compound	space group	case	functional	remark	result
dissociation step *W(C6H6)2 → *W(C6H6) + *C6H6 on the (110) facet of W	-	-	harmonic transition-state theory on r2SCAN+rVV10//rev-vdW-DF2	the same calculation in rev-vdW-DF2 missed its lab check on barriers; the path may rise further; only an estimate, as no saddle converged	log10(k_f/s⁻¹) at 200 °C 3.0; log10(k_f/s⁻¹) at 300 °C 4.5; log10(k_f/s⁻¹) at 400 °C 5.5; reactive sticking coefficient at 300 °C (log10) 0.0
amorphous gallium zinc oxide with an atomic Ga:Zn ratio of 2:1	-	Ga atom (with a share of the trapped electrons; neighbours O at 1.86, 1.86 and 1.97 Å; nearest metal Ga at 2.57 Å; 1.44 Å from the defect) at an O vacancy (charge 0; the missing O was bonded to 2 Ga and 1 Zn; nearest metals Ga at 1.4 Å, Zn at 1.7 Å, Ga at 1.8 Å, Zn at 3.3 Å and Ga at 3.5 Å)	r2SCAN meta-GGA	such values missed their lab check; a learned potential made the glass; the sign means little, as η is near 1	C_Q(⁷¹Ga) 20.1 MHz; asymmetry η_Q of the quadrupole coupling tensor 0.97
α-cristobalite SiO2(101) slab with 4.9 single Si–OH groups per square nanometer of surface	-	reaction O-W(NtBu)2(NMe2)* + NH3 → O-W(NtBu)(NH2)(NHtBu)(NMe2)* (addition across a double bond; following O-H* + W(NtBu)2(NMe2)2 → O-W(NtBu)2(NMe2)* + HNMe2; the grafted W is bonded to one O of the surface), periodic cell with a 1.63 nm² cross section	r2SCAN+rVV10	-	outward dipole moment change of the cell, from the pre-step surface to the adsorbed products 0.32 e Å
reaction of Zr(OH)2F–OZr(OH)3 (model compound for ZrO2) with HF and the H3O⁺ ion that cleaves the Zr–O linkage in water	-	3 additional explicit water molecules, 1 M preassociated etchant, incoming ligand binds to the metal first	r2SCAN-D4/SMD//B3LYP-D4	this method missed its lab check; includes the metal's uptake of water; the metal may hold too few waters; forms with a further bridge, which can be much lower, were left out	relative free energy of the product complex (PC) at 25 °C, with the sum of the isolated reactants set to zero -148.8 kJ/mol
monoclinic ZrO2	P21/c	Sr on Zr's site, net spin 0 μB at charge 0 and 1 μB at charge -1, in a metastable form at charge -1	HISS	one charge is never the lowest (negative U); the carrier changes its orbital on the way; one vibration describes it poorly; the host also self-traps holes; from an extrapolated curve; such barriers missed their lab check, and real ones can be far lower	activation barrier for capture of a hole at charge -1, Marcus model 0.17 eV
zinc-blende gallium monoarsenide	-	carbon-for-arsenic substitution next to lithium in an interstitial position (C_As–Li_i), charge 0, atom: C with 4 Ga at 2.08 to 2.10 Å and 1 Li at 2.21 Å, part of the defect	HSE06 ΔSCF on r2SCAN geometries	such values missed their lab check; one k-point can split like atoms by about 0.3 eV	C 1s core-level shift with respect to C_As in the -1 charge state 0.50 eV
tetragonal (P42/nmc) Hf0.25Zr0.75O2:Sc with Sc at a cation-site fraction of 12.5% and compensating V_O at an O-site fraction of 3.12%	-	unstressed, disorder represented by a single Zr21Hf7Sc4O62 quasirandom cell	HSE06 hybrid DFT	not checked against measurements	mean electronic dielectric constant 4.59
In-Ga-Zn oxide (amorphous, 1:1:2 metal atomic ratio)	-	O atom (bonded to 2 In, 1 Ga and 1 Zn at 1.88 to 2.22 Å), melt-quench model no. 7, without defects	r2SCAN meta-GGA	such values missed their lab check; a learned potential made the glass	C_Q(¹⁷O) -2.05 MHz; asymmetry η_Q of the quadrupole coupling tensor 0.56
Si0.5Ge0.5(100)-(2×1), with one F on each dimer atom	-	etch step (*Si)2(*SiF)GeF + HF(g) → (*Si)2GeF2 + *SiHF (HF breaking the Ge-Si dimer bond), at a site where one Ge atom starts bonded to F at 1.74, Si at 2.40, Si at 2.41, Si at 2.46 Å, 1.22 nm² cell	transition-state theory on r2SCAN+rVV10	this method missed its lab check on barriers; one random arrangement of the alloy	lg(k/s⁻¹) at 25 °C, reactant already adsorbed -14.5; lg(k/s⁻¹) at 250 °C, reactant already adsorbed -2.8; lg(k/s⁻¹) at 600 °C, reactant already adsorbed 3.5
(V_As + 2H) defect near the Al2O3/In0.5Ga0.5As(001) interface with cation termination of the In0.5Ga0.5As	-	In0.5Ga0.5As side, 2.0 Å from interface 1, i.e. the upper (001) face of In0.5Ga0.5As with cation termination meeting Al2O3	HISS	one site in one model; includes a wider rearrangement of the stack; not checked against measurements	passivation reaction energy relative to H2 molecules, with the Fermi level at In0.5Ga0.5As midgap (negative if exothermic) 0.09 eV
gaseous TiCl3(OCH2CF3)	-	name: trichloro(2,2,2-trifluoroethoxo)titanium	G0W0@ωB97X-D3(BJ)//ωB97X-D3(BJ)	not checked against measurements	binding energy of occupied level 1, counted from the highest, with levels of like energy grouped 11.6 eV; binding energy of occupied level 2, counted from the highest, with levels of like energy grouped 11.8 eV; binding energy of occupied level 3, counted from the highest, with levels of like energy grouped 12.6 eV; binding energy of occupied level 4, counted from the highest, with levels of like energy grouped 12.7 eV; binding energy of occupied level 5, counted from the highest, with levels of like energy grouped 13.1 eV; binding energy of occupied level 6, counted from the highest, with levels of like energy grouped 13.2 eV
Ti substituting for Al at the Σ5 (210)[001] symmetric tilt grain boundary in CsCl-type RuAl	-	one solute atom per 1.19 nm²	DFT (PBEsol)	not checked against measurements	energy change on moving the solute from a substitutional site in bulk RuAl to the most stable segregation site -0.01 eV
In-Ga-Zn oxide (amorphous, 3:1:1 metal atomic ratio)	-	O atom (bonded to 3 In; 1.97 Å from the defect) at interstitial H (charge -1; as a hydroxyl; nearest metals Ga at 2.4 Å, Ga at 2.4 Å, In at 3.0 Å, In at 3.0 Å and Zn at 3.3 Å)	r2SCAN meta-GGA	not checked against measurements; a learned potential made the glass; metals trap two of the electrons, and in HSE06 such forms are almost never as stable as charge +1; includes a lasting rearrangement of the glass; without the cell's charged background, about 0.2 eV higher per unit of positive charge; with the core hole its sign may differ	initial-state O 1s core-level shift (CLS) from the mean O binding energy in the defect-free film 0.33 eV; ΔE_B(O 1s, initial state) with respect to the same site in the defect-free cell 0.10 eV
Si3H8* → SiH3SiH2* + SiH3* step on Si-terminated tetragonal-phase WSi2(112) at a CO pre-coverage of 9.6 nm⁻²	-	simulation cell of 1.24 nm² in the surface plane	RPBE//rev-vdW-DF2	the surface itself rearranges; the layer rearranges into a lower form than its reference; an adsorbed state may be short-lived; the layer has a lower arrangement that the search missed; counts from the reactant's rearranged layer; the search may have missed a lower arrangement of the layer; may include a further rebuilding of the surface; the layer is metastable; a lower path may have been missed; no saddle, and the path may rise further	maximum energy along the proposed path relative to the separately adsorbed products 2.75 eV
aqueous-phase hydrolysis of the Si-N linkage by H3O⁺ in the SiF3-N(CH3)SiH3 cluster representing SiCN	-	1 M etchant, 3 more waters treated explicitly, associative channel	LC-ωPBE-D3(BJ)/SMD//B3LYP-D4	this method missed its lab check; in ωB97M-V/SMD it lies below a neighboring minimum, so is no barrier from that side	free energy of the H-transfer transition state TS3 relative to the isolated reactants at 25 °C 13.0 kJ/mol
beta-gallium sesquioxide	C2/m	sulfur-for-oxygen substitution next to a zinc-for-gallium substitution (S_O–Zn_Ga), defect charge 0, electron spin 1/2, Ga site with 4 bonds to O averaging 1.84 Å plus O site with 3 bonds to Ga averaging 1.91 Å, symmetry close to Cs	DD-PBE0 on HSE06 geometries	this charge is never the stable one	total spin population on the Ga atoms 0.00 electrons; total spin population on the O atoms 0.25 electrons; total spin population on the S atoms 0.73 electrons; total spin population on the Zn atoms 0.02 electrons